[r²SCAN ΔSCF on r²SCAN+rVV10 geometries] bare Rh(111), surface Rh atom (bonded to 9 Rh, and to N of the adsorbate; 0.1 Å above the adsorbate-free surface's top heavy atom) beside intact adsorbed aniline, coverage 1.01 per nm² (remark: its lab check passed, but had no case like this): core-level Rh 3d5/2 binding energy (from the Fermi level, calibrated to one measured line) = 307.11 eV, core-level Rh 3d5/2 binding-energy shift (relative to the substrate's own line) = -0.11 eV, initial-state part of the Rh 3d5/2 shift (relative to the substrate's own line) = -0.26 eV, final-state (screening) part of the Rh 3d5/2 shift (relative to the substrate's own line) = 0.15 eV